Simulation summary

Crystal; Symmetry; Case; Functional; Result; measured
HfTiRhCu3; P4mm; -; SevenNet-l3i5 (machine-learned potential); "shear modulus (Hill average) 39.43 GPa; Young's modulus (Hill average) 108.0 GPa; elastic constant C11 148.8 GPa; elastic constant C12 132.3 GPa; elastic constant C13 113.3 GPa; elastic constant C33 244.3 GPa"; -
Li2HgSiSSe3; P1; P1 order with 50% unlike pairs; PET-OMat-S (machine-learned potential); "shear modulus (Hill average) 14.98 GPa; Young's modulus (Hill average) 39.02 GPa; highest zone-centre vibration of the computed cell 519.0 cm⁻¹; energy relative to the Cm order with 67% unlike pairs 6.768 meV/atom; Poisson's ratio (Hill average) 0.303; longitudinal speed of sound in a polycrystal 3.455 km/s"; -
Mn-Rh-Co-Al compound MnRhCoAl; #111; -; MACE-MPA-0 (machine-learned potential); "shear modulus (Hill average) 88.49 GPa; Young's modulus (Hill average) 229.0 GPa; highest zone-centre vibration of the computed cell 351.2 cm⁻¹; energy relative to the F-43m order 22.56 meV/atom; Poisson's ratio (Hill average) 0.294; longitudinal speed of sound in a polycrystal 6.229 km/s"; -
Zn4PbGeO8; C2/m; -; SevenNet-l3i5+D3(BJ) (machine-learned potential); "shear modulus (Hill average) 50.89 GPa; Young's modulus (Hill average) 136.5 GPa; Poisson's ratio (Hill average) 0.342; longitudinal speed of sound in a polycrystal 5.566 km/s; transverse speed of sound in a polycrystal 2.731 km/s; elastic Debye temperature 402.9 K"; -
Ir-Rh-Al compound Ir3RhAl4; #10; -; PET-MAD-S 1.6 (machine-learned potential); "shear modulus (Hill average) 94.85 GPa; Young's modulus (Hill average) 245.0 GPa; Poisson's ratio (Hill average) 0.291; longitudinal speed of sound in a polycrystal 5.220 km/s; transverse speed of sound in a polycrystal 2.832 km/s; elastic Debye temperature 392.0 K"; -
In2SiSTe2; #156; -; PET-MAD-S 1.6 (machine-learned potential); "shear modulus (Hill average) 21.17 GPa; Young's modulus (Hill average) 52.08 GPa; elastic constant C11 76.05 GPa; elastic constant C12 24.29 GPa; elastic constant C13 18.50 GPa; elastic constant C33 36.02 GPa"; -
In3Ga4P4As3; R3m; -; SevenNet-l3i5 (machine-learned potential); "shear modulus (Hill average) 32.38 GPa; Young's modulus (Hill average) 81.85 GPa; elastic constant C11 103.8 GPa; elastic constant C12 35.75 GPa; elastic constant C13 32.26 GPa; elastic constant C33 112.5 GPa"; -
potassium trichloronickelate(II) (KNiCl3); #221; using the KHgCl3 cell parameters; r2SCAN meta-GGA; "shear modulus (Hill average) 9.01 GPa; Young's modulus (Hill average) 20.72 GPa; elastic constant C11 15.41 GPa; elastic constant C12 7.07 GPa; elastic constant C44 15.00 GPa; largest spin moment on one atom 1.746 μB"; -
Ti-W-V compound Ti5WV4; #123; P = 4 GPa; MACE-MPA-0 (machine-learned potential); "shear modulus (Hill average) 20.56 GPa; Young's modulus (Hill average) 58.69 GPa; elastic constant C11 162.3 GPa; elastic constant C12 112.0 GPa; elastic constant C13 123.2 GPa; elastic constant C33 169.2 GPa"; -
SrSiOSe2; P212121; -; r2SCAN meta-GGA; "shear modulus (Hill average) 21.73 GPa; Young's modulus (Hill average) 51.28 GPa; Poisson's ratio (Hill average) 0.180; longitudinal speed of sound in a polycrystal 3.705 km/s; transverse speed of sound in a polycrystal 2.315 km/s"; -
CsCa2BiO5 (cesium calcium bismuth oxide); #71; -; MACE-MPA-0 (machine-learned potential); "shear modulus (Hill average) 32.53 GPa; Young's modulus (Hill average) 86.18 GPa; Poisson's ratio (Hill average) 0.325; longitudinal speed of sound in a polycrystal 4.773 km/s; transverse speed of sound in a polycrystal 2.432 km/s; elastic Debye temperature 316.5 K"; -
Zn2SnPbAs4 (zinc tin lead arsenide); #40; -; SevenNet-0 (machine-learned potential); "shear modulus (Hill average) 12.24 GPa; Young's modulus (Hill average) 33.91 GPa; Poisson's ratio (Hill average) 0.385; longitudinal speed of sound in a polycrystal 3.369 km/s; transverse speed of sound in a polycrystal 1.459 km/s; elastic Debye temperature 163.0 K"; -
LiZrIrSi; F-43m; -; MACE-MPA-0+D3(BJ) (machine-learned potential); "shear modulus (Hill average) 89.57 GPa; Young's modulus (Hill average) 238.3 GPa; elastic constant C11 313.8 GPa; elastic constant C12 194.5 GPa; elastic constant C44 117.7 GPa; Poisson's ratio (Hill average) 0.330"; -
HfZrIr2Co2Tl2; P-4m2; -; MACE-MPA-0 (machine-learned potential); "shear modulus (Hill average) 37.80 GPa; Young's modulus (Hill average) 105.3 GPa; elastic constant C11 254.6 GPa; elastic constant C12 79.86 GPa; elastic constant C13 160.5 GPa; elastic constant C33 176.3 GPa"; -
magnesium metagermanate (MgGeO3); #62; using the MgSiO3 cell parameters; SG4; "shear modulus (Hill average) 157.0 GPa; Young's modulus (Hill average) 406.6 GPa; Poisson's ratio (Hill average) 0.295; longitudinal speed of sound in a polycrystal 9.567 km/s; transverse speed of sound in a polycrystal 5.157 km/s"; unstrained MgGeO3 (ilmenite structure, R-3): longitudinal speed of sound 7.97 km/s (polycrystal), transverse speed of sound 4.21 km/s (polycrystal)
MgBeMn4Se6 (magnesium beryllium manganese selenide); #156; -; SevenNet-0 (machine-learned potential); "shear modulus (Hill average) 15.56 GPa; Young's modulus (Hill average) 42.23 GPa; elastic constant C11 68.13 GPa; elastic constant C12 36.53 GPa; elastic constant C13 36.22 GPa; elastic constant C33 91.92 GPa"; -
CsK2Ag3C6 (cesium potassium silver carbide); #12; -; MACE-MPA-0 (machine-learned potential); "shear modulus (Hill average) 14.76 GPa; Young's modulus (Hill average) 38.58 GPa; Poisson's ratio (Hill average) 0.307; longitudinal speed of sound in a polycrystal 4.114 km/s; transverse speed of sound in a polycrystal 2.171 km/s; elastic Debye temperature 241.4 K"; -
ZrTl2Ga; I4/mmm; -; PET-OMat-S (machine-learned potential); "shear modulus (Hill average) 39.26 GPa; Young's modulus (Hill average) 99.30 GPa; elastic constant C11 113.3 GPa; elastic constant C12 63.64 GPa; elastic constant C13 42.74 GPa; elastic constant C33 110.3 GPa"; -
Nb2Co2SiGe; #115; -; GGA-PBEsol; "shear modulus (Hill average) 110.2 GPa; Young's modulus (Hill average) 280.2 GPa; elastic constant C11 351.0 GPa; elastic constant C12 131.4 GPa; elastic constant C13 130.3 GPa"; -
ScTlSe2 (scandium thallium selenide); #166; -; GGA-PBEsol; "shear modulus (Hill average) 28.89 GPa; Young's modulus (Hill average) 72.62 GPa; elastic constant C11 86.14 GPa; elastic constant C12 25.23 GPa; elastic constant C13 33.50 GPa"; -
Li4Cu5; I4/mmm; -; MACE-MPA-0 (machine-learned potential); "shear modulus (Hill average) 26.11 GPa; Young's modulus (Hill average) 68.39 GPa; elastic constant C11 113.1 GPa; elastic constant C12 19.66 GPa; elastic constant C13 47.51 GPa; elastic constant C33 82.63 GPa"; -
Mg3LuTe4; Cmmm; -; PET-OMat-S (machine-learned potential); "shear modulus (Hill average) 21.51 GPa; Young's modulus (Hill average) 55.16 GPa; Poisson's ratio (Hill average) 0.282; longitudinal speed of sound in a polycrystal 3.526 km/s; transverse speed of sound in a polycrystal 1.943 km/s; elastic Debye temperature 213.3 K"; -
HgTa2O6 (mercury tantalum oxide); #136; -; r2SCAN meta-GGA; "shear modulus (Hill average) 65.75 GPa; Young's modulus (Hill average) 177.7 GPa; elastic constant C11 248.4 GPa; elastic constant C12 166.5 GPa; elastic constant C13 163.3 GPa"; -
Co-Pt-Ni compound Co3PtNi2; #10; -; PET-OMat-S (machine-learned potential); "shear modulus (Hill average) 96.63 GPa; Young's modulus (Hill average) 244.6 GPa; Poisson's ratio (Hill average) 0.266; longitudinal speed of sound in a polycrystal 5.139 km/s; transverse speed of sound in a polycrystal 2.903 km/s; elastic Debye temperature 422.1 K"; -